Calculated properties

lithium azide (R-3m, No. 166) was studied in LAK, where its computed min. direct gap equals 4.656 eV. Cd_Zn in BeZn₃Te₄ (P-43m, No. 215) (site fraction 1/12) was studied in r2SCAN, where its energy of substitution equals 0.14 eV. SrLa₄Te₅ (I4/mmm, No. 139) was studied in r2SCAN, where its lattice constant a equals 4.607 Å, its unit-cell parameter c equals 32.73 Å, its volumetric mass density equals 6.126 g/cm3, its average nearest-neighbor distance equals 3.240 Å and its minimum interatomic distance equals 3.222 Å. Within r2SCAN+rVV10, a neutral Sn vacancy (site 1 of 2) in TiSn2Pt2Se10 (P3m1) (45-atom cell) (remark: doubtful) is found to have a total spin magnetic moment of the cell of 0.168 μB and a highest spin moment of any atom of 0.062 μB. PdPt₃Se₈ (R-3, No. 148) was studied in MACE-MPA-0 (machine-learned potential), where its bulk elastic modulus equals 88 GPa. Within DD-RSH-CAM, Hf substituting for Ta in K2TaNbO6 (Cm) (1 in 4) is found to have a computed energy gap between occupied and unoccupied states of 0.000 eV and a highest spin moment of any atom of 0.122 μB. Within PBEsol, La₄Pd₃PtSi₄ (C2, No. 5) is found to have an average DOS within approximately ±0.4 eV of the Fermi level of 0.674 states/eV per atom and a ΔE_mix vs. I41md LaPdSi and I41md LaPtSi of -1.576 meV atom⁻¹. Within PBEsol, Ca₄Mg₄SiGe₃ (I4mm, No. 107) is found to have a V/N of 23.1 Å^3/atom. C_N⁰ (next to 6 Ti) in HfTi₃C₂N₂ (P4/mmm, No. 123) (32 atoms/cell) was studied in PBEsol, where its average DOS within approximately ±0.4 eV of the Fermi level equals 0.286 states/eV per atom. The (100) face of TiBi₂ (Fddd, No. 70) (slab thickness = 5.7 Å) was studied in r2SCAN, where its average nearest-neighbor distance equals 2.796 Å, its geometric slab thickness excluding atomic radii equals 4.837 Å and its minimum interatomic distance equals 2.605 Å. Within PET-OMat-S (machine-learned potential), CoAgAl₂ (Fm-3m, No. 225) (remark: without LO-TO splitting) is found to have a maximum zone-center phonon frequency (no LO-TO splitting) of 272 cm-1. Within PBEsol, In_Pd in Pd₂B (Pnnm, No. 58) (site fraction 1/16) is found to have an average DOS within approximately ±0.4 eV of the Fermi level of 0.239 states/eV per atom.